tetragonal Cs₃Sn₂Br₅Cl₂ in I4/mmm by r²SCAN+rVV10 → electron density-of-states effective mass 0.83 m0, effective density of states for electrons at T = 300 K 1.9e+19 per cm³, energy separation between the two lowest conduction bands 0.00 eV, effective mass of a hole (m*_h) 0.14 m0, m_dh* 0.42 m0, effective DOS N_v (T = 300 K) 6.9e+18 per cm³
Na3LiU3S8 in R-3m by HSE06 → calculated bandgap 2.3 eV
hexagonal Ta₃VS₆ in P6₃22 by r²SCAN → electric field gradient V_zz at V 1.56 ×10²¹ V/m², (V_xx − V_yy)/V_zz at the V site 0.09, V quadrupolar coupling constant C_Q (absolute value) 1.96 MHz, highest nuclear quadrupole resonance frequency of vanadium 0.420 MHz, electric field gradient V_zz at S 2.42 ×10²¹ V/m², (V_xx − V_yy)/V_zz at the S site 0.10
C19H10BrCl3O in P-1 by r²SCAN → r2SCAN E_g w/o SOC 2.33 eV